Task: estimate the r²SCAN + T-matrix and Boltzmann transport result for a cobalt-for-zinc substitution (CoZn) in wurtzite ZnO (P63mc, no. 186) (neutral, 3 unpaired electrons, 1e20 defects/cm³) (remark: this method missed its lab check; leaves out scattering by the defect's spin or reorientation; the change in the bonds probably reaches beyond the atoms calculated; the longest shear waves are probably too slow).
Answer: average defect scattering rate of 0.5 THz phonons from mass contrast alone 0.00012 ns⁻¹ and average defect scattering rate of 1 THz phonons from mass contrast alone 0.0018 ns⁻¹

Q: What does HSE06 (partly with r²SCAN force constants) + T-matrix and Boltzmann transport give for an yttrium-for-silicon substitution (YSi) in 4H-SiC (4H polytype, quasi-cubic (k) Si site, neutral, 1 unpaired electron, 1e20 defects/cm³) (remark: the same calculation in r2SCAN missed its lab check; leaves out scattering by the defect's spin or reorientation; rough, as its electronic state depends on the k-points)?
A: The average defect scattering rate of 2 THz phonons from mass contrast alone is 0.40 ns⁻¹, the average defect scattering rate of 3 THz phonons from mass contrast alone is 2.6 ns⁻¹, the average defect scattering rate of 4 THz phonons from mass contrast alone is 13 ns⁻¹, the average defect scattering rate of 6 THz phonons from mass contrast alone is 260 ns⁻¹, the average defect scattering rate of 8 THz phonons from mass contrast alone is 98 ns⁻¹ and the average defect scattering rate of 12 THz phonons from mass contrast alone is 59 ns⁻¹.